DFT results

With hybrid DFT (HSE06), we obtain for a (001) film of NiAu (about 14 Å thick, with Cu for the outermost Au) an electronic DOS in a window of about ±0.2 eV centered on the Fermi energy of 0.226 states/eV per atom, an electron spin polarization in an energy window around E<sub>F</sub> of 1.91 % and a maximum atom-resolved spin moment of 0.868 Bohr magnetons.

With DFT (r2SCAN), we obtain for the (001) surface of ZrCoGe (space group Pnma) (10.7 Å film) an electronic DOS in a window of about ±0.2 eV centered on the Fermi energy of 0.846 states/eV per atom.

Calculations on the (110) VIrCuGa surface (space group F-43m, cubic) (10.5 Å film) with DFT-PBEsol yield an electronic DOS in a window of about ±0.2 eV centered on the Fermi energy of 0.608 states/eV per atom, an electron spin polarization in an energy window around E<sub>F</sub> of -2.48 % and a maximum atom-resolved spin moment of 1.238 Bohr magnetons.

Calculations on the (10-10) Ti<sub>3</sub>Ir<sub>2</sub>In<sub>3</sub> surface (space group P-62m, hexagonal) (12.6 Å film) with BEEF-vdW yield an electronic DOS in a window of about ±0.2 eV centered on the Fermi energy of 0.611 states/eV per atom.